Simulation summary

Q: What does r²SCAN with semicore states give for a Zn atom (bonded to 4 O at 1.89 to 2.19 Å) in indium zinc oxide (amorphous, 1 In per 3 Zn) (pristine, quenched model 2) (remark: such values missed their lab check; a learned potential made the glass)?
A: The quadrupole coupling C_Q of ⁶⁷Zn is 29.3 MHz.

Task: estimate the r²SCAN result for a Zn atom (bonded to 4 O at 1.87 to 2.13 Å) in underdense amorphous InGaZnO$_{4}$ of density 5.53 g/cm³ (pristine, quenched model 3) (remark: such values missed their lab check; a learned potential made the glass).
Answer: quadrupole coupling C_Q of ⁶⁷Zn 24.1 MHz and field-gradient asymmetry η 0.66

Q: What does LAK on r²SCAN geometries give for a Zn atom (bonded to 4 O; to 5 O without the defect; 2.37 Å from the defect) at an O vacancy (charge 0; the missing O was bonded to 1 In, 1 Ga and 1 Zn; nearest metals Ga at 1.4 Å, In at 1.8 Å, Zn at 2.4 Å, Zn at 3.2 Å and Zn at 3.3 Å) in amorphous indium gallium zinc oxide with an atomic ratio of In:Ga:Zn = 1:1:2 (remark: such values missed their lab check; a learned potential made the glass)?
A: The quadrupole coupling C_Q of ⁶⁷Zn is 31.3 MHz.

Task: estimate the r²SCAN with semicore states result for a Zn atom (bonded to 4 O at 1.95 to 2.18 Å) in gallium zinc oxide (amorphous, 1 Ga per 5 Zn) (pristine, quenched model 2) (remark: such values missed their lab check; a learned potential made the glass).
Answer: quadrupole coupling C_Q of ⁶⁷Zn 21.0 MHz

Task: estimate the r²SCAN result for a Zn atom (neighbours O at 1.92, 2.00, 2.01 and 2.02 Å; nearest metal Zn at 2.86 Å; 3.33 Å from the defect) at an O vacancy (charge +2; the missing O was bonded to 1 In, 1 Ga and 1 Zn; nearest metals Zn at 2.4 Å, Ga at 2.7 Å, In at 2.8 Å, Zn at 3.2 Å and Zn at 3.3 Å) in amorphous In-Ga-Zn oxide (In:Ga:Zn = 5:1:6) (remark: such values missed their lab check; a learned potential made the glass).
Answer: quadrupole coupling C_Q of ⁶⁷Zn 22.8 MHz and field-gradient asymmetry η 0.28

Task: estimate the HSE06 on r²SCAN geometries result for a Zn atom (bonded to 4 O; to 5 O without the defect; 3.82 Å from the defect) at interstitial H (charge +1; as a hydroxyl; nearest metals Ga at 2.4 Å, Ga at 2.4 Å, Zn at 2.4 Å, Ga at 2.7 Å and Zn at 2.8 Å) in amorphous indium gallium zinc oxide with an atomic ratio of In:Ga:Zn = 1:2:1 (remark: such values missed their lab check; a learned potential made the glass).
Answer: quadrupole coupling C_Q of ⁶⁷Zn 23.8 MHz

Task: estimate the r²SCAN result for a Zn atom (with a share of the trapped electrons; neighbours O at 1.92 and 1.93 Å; nearest metal Zn at 2.44 Å; 4.16 Å from the defect) at interstitial H (charge -1; as a hydroxyl; nearest metals Ga at 2.4 Å, Zn at 2.4 Å, Zn at 2.7 Å, Zn at 3.1 Å and Zn at 3.2 Å) in amorphous Ga-Zn oxide (Ga:Zn = 1:1) (remark: such values missed their lab check; a learned potential made the glass; metals trap two of the electrons, and in HSE06 such forms are almost never as stable as charge +1; includes a lasting rearrangement of the glass).
Answer: quadrupole coupling C_Q of ⁶⁷Zn 40.0 MHz and field-gradient asymmetry η 0.08

Task: estimate the HSE06 on r²SCAN geometries result for a Zn atom (bonded to 4 O; 3.47 Å from the defect) at an O vacancy holding one H (charge -1; as H on metal; the missing O was bonded to 1 In, 1 Ga and 2 Zn; nearest metals Ga at 1.7 Å, Zn at 2.1 Å, In at 2.5 Å, Zn at 2.9 Å and Zn at 3.5 Å) in amorphous In-Ga-Zn oxide (In:Ga:Zn = 4:2:3) (remark: such values missed their lab check; a learned potential made the glass; it may ionize in a larger cell; metals trap two of the electrons, and in HSE06 such forms are almost never as stable as charge +1; the sign means little, as η is near 1).
Answer: quadrupole coupling C_Q of ⁶⁷Zn 5.4 MHz

Task: estimate the LAK on r²SCAN geometries result for a Zn atom (bonded to 4 O at 1.95 to 2.06 Å) in amorphous indium gallium zinc oxide with an atomic ratio of In:Ga:Zn = 2:1:1 (pristine, quenched model 3) (remark: such values missed their lab check; a learned potential made the glass).
Answer: quadrupole coupling C_Q of ⁶⁷Zn -19.9 MHz

Task: estimate the LAK on r²SCAN geometries result for a Zn atom (bonded to 4 O; 2.64 Å from the defect) at interstitial H (charge -1; as a hydroxyl; nearest metals Zn at 2.4 Å, In at 2.6 Å, Zn at 2.6 Å, In at 2.7 Å and Zn at 2.9 Å) in amorphous indium gallium zinc oxide with an atomic ratio of In:Ga:Zn = 5:1:3 (remark: such values missed their lab check; a learned potential made the glass; it may ionize in a larger cell; metals trap two of the electrons, and in HSE06 such forms are almost never as stable as charge +1; includes a lasting rearrangement of the glass).
Answer: quadrupole coupling C_Q of ⁶⁷Zn 15.8 MHz

Q: What does r²SCAN give for a Zn atom (with a share of the trapped electrons; neighbours O at 1.91, 1.99 and 2.10 Å; nearest metal Zn at 2.42 Å; 1.83 Å from the defect) at an O vacancy (charge 0; the missing O was bonded to 1 In and 3 Zn; nearest metals Zn at 1.5 Å, Zn at 1.7 Å, Zn at 1.8 Å, In at 2.3 Å and Zn at 3.3 Å) in amorphous indium gallium zinc oxide with an atomic ratio of In:Ga:Zn = 1:1:4 (remark: such values missed their lab check; a learned potential made the glass)?
A: The quadrupole coupling C_Q of ⁶⁷Zn is 21.0 MHz and the field-gradient asymmetry η is 0.75.

Q: What does HSE06 on r²SCAN geometries give for a Zn atom (bonded to 4 O at 1.89 to 1.98 Å) in indium zinc oxide (amorphous, 1 In per 5 Zn) (pristine, quenched model 1) (remark: such values missed their lab check; a learned potential made the glass)?
A: The quadrupole coupling C_Q of ⁶⁷Zn is -13.8 MHz.

Task: estimate the r²SCAN result for a Zn atom (bonded to 4 O; 3.48 Å from the defect) at an O vacancy holding one H (charge -1; as H on metal; the missing O was bonded to 1 In and 2 Zn; nearest metals Zn at 1.8 Å, In at 2.1 Å, Zn at 2.8 Å, Zn at 2.8 Å and Zn at 3.0 Å) in amorphous In-Ga-Zn oxide (In:Ga:Zn = 1:3:6) (remark: such values missed their lab check; a learned potential made the glass; it may ionize in a larger cell; metals trap two of the electrons, and in HSE06 such forms are almost never as stable as charge +1).
Answer: quadrupole coupling C_Q of ⁶⁷Zn 24.7 MHz and field-gradient asymmetry η 0.51

Task: estimate the r²SCAN result for a Zn atom (bonded to 4 O at 1.90 to 2.00 Å) in amorphous In-Ga-Zn oxide (In:Ga:Zn = 3:1:2) (defect-free, quenched sample 7) (remark: such values missed their lab check; a learned potential made the glass).
Answer: quadrupole coupling C_Q of ⁶⁷Zn 16.3 MHz and field-gradient asymmetry η 0.12

Q: What does HSE06 on r²SCAN geometries give for a Zn atom (bonded to 4 O; 3.74 Å from the defect) at an O vacancy holding one H (charge +1; as H on metal; the missing O was bonded to 1 In and 2 Zn; nearest metals Zn at 2.0 Å, Zn at 2.2 Å, In at 2.5 Å, Zn at 3.0 Å and In at 3.1 Å) in amorphous indium gallium zinc oxide with an atomic ratio of In:Ga:Zn = 2:1:3 (remark: such values missed their lab check; a learned potential made the glass)?
A: The quadrupole coupling C_Q of ⁶⁷Zn is 12.5 MHz.

Q: What does HSE06 on r²SCAN geometries give for a Zn atom (bonded to 4 O; to 5 O without the defect; 2.53 Å from the defect) at an O vacancy (charge +2; the missing O was bonded to 3 In and 2 Zn; nearest metals In at 2.0 Å, In at 2.4 Å, Zn at 2.5 Å, Zn at 2.7 Å and In at 2.7 Å) in indium zinc oxide (amorphous, 1 In per 1 Zn) (remark: such values missed their lab check; a learned potential made the glass)?
A: The quadrupole coupling C_Q of ⁶⁷Zn is 12.1 MHz.